Computed values

## a-InGaZnO₄, In atom (neighbours O at 2.05, 2.07, 2.13, 2.15 and 2.20 Å; nearest metal Zn at 3.03 Å; 4.75 Å from the defect) at an O vacancy (charge +1; the missing O was bonded to 2 In and 2 Zn; nearest metals In at 2.1 Å, Zn at 2.4 Å, In at 2.4 Å, Zn at 2.8 Å and Zn at 3.8 Å)
HSE06 on r2SCAN geometries results
remark: not checked against measurements; a learned potential made the glass; it may ionize in a larger cell; this method's Ga and In couplings were 30 to 70% too small in two measured radicals; the isotropic part lacks core polarization; this form is never the stable one in HSE06
¹¹⁵In isotropic hyperfine coupling constant: 202 MHz
weakest principal hyperfine coupling to the indium-115 nucleus: 201 MHz
intermediate-magnitude principal value of the ¹¹⁵In hyperfine tensor: 202 MHz
¹¹⁵In HFCC (largest-magnitude principal component): 205 MHz

## amorphous phase of In-Ga-Zn-O with 2:1:1 cation stoichiometry, In atom (neighbours O at 2.13, 2.14, 2.15, 2.18, 2.25 and 2.33 Å; nearest metal In at 3.22 Å; 5.32 Å from the defect) at an O vacancy (charge +1; the missing O was bonded to 1 Ga and 2 Zn; nearest metals Ga at 1.8 Å, Zn at 2.0 Å, Zn at 2.8 Å, Zn at 3.0 Å and Zn at 3.3 Å)
r2SCAN results
remark: not checked against measurements; a learned potential made the glass; this method's Ga and In couplings were 30 to 70% too small in two measured radicals; the isotropic part lacks core polarization; this form is never the stable one in HSE06
¹¹⁵In isotropic hyperfine coupling constant: 79.6 MHz
weakest principal hyperfine coupling to the indium-115 nucleus: 75.0 MHz
intermediate-magnitude principal value of the ¹¹⁵In hyperfine tensor: 75.7 MHz
¹¹⁵In HFCC (largest-magnitude principal component): 88.0 MHz

## amorphous phase of In-Ga-Zn-O with 3:2:1 cation stoichiometry, In atom (neighbours O at 2.03, 2.12, 2.13, 2.18 and 2.29 Å; nearest metal Ga at 3.13 Å; 4.57 Å from the defect) at an O vacancy holding one H (charge 0; as H on metal; the missing O was bonded to 2 In and 1 Ga; nearest metals Ga at 1.9 Å, In at 2.0 Å, In at 2.3 Å, Ga at 3.3 Å and Zn at 3.4 Å)
LAK on r2SCAN geometries results
remark: not checked against measurements; a learned potential made the glass; it may ionize in a larger cell; the isotropic part lacks core polarization; this form is never the stable one in HSE06
¹¹⁵In isotropic hyperfine coupling constant: 87.0 MHz
weakest principal hyperfine coupling to the indium-115 nucleus: 84.0 MHz
intermediate-magnitude principal value of the ¹¹⁵In hyperfine tensor: 84.0 MHz
¹¹⁵In HFCC (largest-magnitude principal component): 93.0 MHz

## amorphous In-Zn-O with In:Zn = 1:3, In atom (neighbours O at 2.12, 2.12, 2.13, 2.16 and 2.30 Å; nearest metal Zn at 2.86 Å; 4.74 Å from the defect) at an O vacancy (charge +1; the missing O was bonded to 2 In and 2 Zn; nearest metals Zn at 1.8 Å, Zn at 2.3 Å, In at 2.4 Å, In at 2.6 Å and Zn at 2.8 Å)
LAK on r2SCAN geometries results
remark: not checked against measurements; a learned potential made the glass; it may ionize in a larger cell; the isotropic part lacks core polarization; this form is never the stable one in HSE06
¹¹⁵In isotropic hyperfine coupling constant: 150 MHz
weakest principal hyperfine coupling to the indium-115 nucleus: 148 MHz
intermediate-magnitude principal value of the ¹¹⁵In hyperfine tensor: 148 MHz
¹¹⁵In HFCC (largest-magnitude principal component): 154 MHz

## amorphous In-Ga oxide (In:Ga = 3:1), In atom (neighbours O at 2.10, 2.15, 2.15 and 2.21 Å; nearest metal In at 2.90 Å; 4.79 Å from the defect) with the most spin in its sphere at an O vacancy holding one H (charge 0; as H on metal; the missing O was bonded to 2 In and 2 Ga; nearest metals Ga at 2.0 Å, In at 2.3 Å, Ga at 2.4 Å, In at 2.4 Å and Ga at 3.4 Å)
HSE06 on r2SCAN geometries results
remark: not checked against measurements; a learned potential made the glass; it may ionize in a larger cell; this method's Ga and In couplings were 30 to 70% too small in two measured radicals; the isotropic part lacks core polarization; this form is never the stable one in HSE06
¹¹⁵In isotropic hyperfine coupling constant: 3980 MHz
weakest principal hyperfine coupling to the indium-115 nucleus: 3878 MHz
intermediate-magnitude principal value of the ¹¹⁵In hyperfine tensor: 3880 MHz
¹¹⁵In HFCC (largest-magnitude principal component): 4183 MHz

## amorphous phase of In-Ga-Zn-O with 1:1:2 cation stoichiometry, In atom (neighbours O at 2.04, 2.13, 2.15, 2.19 and 2.23 Å; H at 2.19 Å; nearest metal In at 3.06 Å; 2.19 Å from the defect) at interstitial H (charge 0; as H on metal; nearest metals Zn at 1.7 Å, In at 2.2 Å, Zn at 2.4 Å, Zn at 2.6 Å and Zn at 3.2 Å)
LAK on r2SCAN geometries results
remark: a learned potential made the glass; the structure isn't a minimum in HSE06; the isotropic part lacks core polarization; this form is never the stable one in HSE06
¹¹⁵In isotropic hyperfine coupling constant: -144 MHz
weakest principal hyperfine coupling to the indium-115 nucleus: -130 MHz
intermediate-magnitude principal value of the ¹¹⁵In hyperfine tensor: -151 MHz
¹¹⁵In HFCC (largest-magnitude principal component): -153 MHz